First-principles data

When Rb2SiH6 [Fm-3m] (-3% biaxial strain in the (111) plane, other dimensions held) is calculated with vdW-DF2, the directionally averaged hole effective mass (harmonic mean) is 1.418 m_0.
When InCuNiPd [Pmmm] is calculated with r2SCAN meta-GGA, the density is 10.11 g/cm^3, the average distance from each atom to its closest neighbor is 2.660 Å, the unit-cell parameter a is 3.676 Å, the b lattice parameter is 3.845 Å, the cell length c is 3.994 Å and the mean bond length between the In site and its 12 nearest neighbours is 2.715 Å.